DFT results

A (110)-oriented slab of CuWTa2 (ca. 9 Å thick) was studied in HISS, where its calculated bandgap energy equals 0.00 eV.
Within BEEF-vdW, magnesium-site indium in tetragonal MgCa2Ba in P4/mmm, No. 123 (1 in every 8 substituted) (remark: doubtful: it includes the strain energy of another functional's geometry) is found to have a ΔE_sub of -0.82 eV.
Within HSE06, Ru substituting for Pb in rock-salt PbSe in Fm-3m (1 in 16) (remark: doubtful) is found to have a calculated largest energy gap near the Fermi level of 0.413 eV. In the lab, undoped PbSe (Fm-3m) shows a band gap of 0.27 eV (approximate).
Within r2SCAN, a (11-20) slab of rhombohedral Ga4InAs3Sb2 in R3m, No. 160 (4.2 Å thin film) is found to have an avg. NN distance rNN of 2.482 Å, a separation of the film's two opposite outermost atomic planes of 2.882 Å and a shortest interatomic distance d_min of 2.393 Å.
Within SCAN+rVV10, a (311) slab of cubic RhSr2 in Fm-3m, No. 225 (10.9 Å thin film) (remark: doubtful: it includes the strain energy of another functional's geometry) is found to have a specific surface energy of 0.72 J/m².
Within r2SCAN, the (010) surface of CaTi2N3 in Immm (8.3 Å film) is found to have an avg. NN distance rNN of 2.046 Å, a separation of the film's two opposite outermost atomic planes of 6.348 Å and a shortest interatomic distance d_min of 1.892 Å.
A (110) slab of tetragonal AgNiSc2 in P4/mmm, No. 123 (9.0 Å thin film) was studied in r2SCAN, where its specific surface energy equals 1.25 J/m².
Within HSE06, BaAu2SnSeS3 in P1 is found to have an atomic volume of 28.1 Å3/atom.
Within AM05+U, cubic MnRb2I6 in Fm-3m, No. 225 is found to have an atomic volume of 40.5 Å3/atom.
Within PET-OMat-S (machine-learned potential), Sc2CoAl4Ge2 in I4/mmm is found to have a lowest Γ-point phonon frequency excluding acoustic modes (imaginary reported as negative) of 89.46 cm⁻¹.
monoclinic Sn3ZrTeS7 in Pm, No. 6 was studied in rev-vdW-DF2, where its average distance d_avg from S to the 3 nearest atoms equals 2.603 Å and its average distance d_avg from Te to the 3 nearest atoms equals 2.941 Å.
Within r2SCAN, SrScSb in P4/nmm is found to have a density of electronic states g(E) within roughly 0.4 eV on either side of the Fermi level of 0.953 states/eV per atom.
Within r2SCAN+SOC, a (010) slab of orthorhombic Sn3CuAu2 in Cmcm, No. 63 (11.2 Å thin film) (remark: doubtful: it includes the strain energy of another functional's geometry) is found to have a specific surface energy of 0.67 J/m².
orthorhombic Cr2O3 in Immm, No. 71 was studied in sX-LDA (remark: not the ground state), where its largest single-site spin moment (m_max) equals 3.113 μB. In experiments on Cr2O3 (corundum, R-3c), the ordered moment is 2.8 μB (for Cr, neutron diffraction).
Within rev-vdW-DF2, a neutral carbon vacancy (next to 2 Hf and 4 Ti) in monoclinic Ti4HfC5 in C2/m, No. 12 (30-atom host supercell) is found to have a density of electronic states g(E) within roughly 0.4 eV on either side of the Fermi level of 0.203 states/eV per atom.
Neutral magnesium on the scandium site in tetragonal Al9Sc2Mg in P4/mmm, No. 123 (48-atom supercell, elemental reference states) was studied in r2SCAN+D3(BJ)-ATM, where its E_form equals 2.12 eV.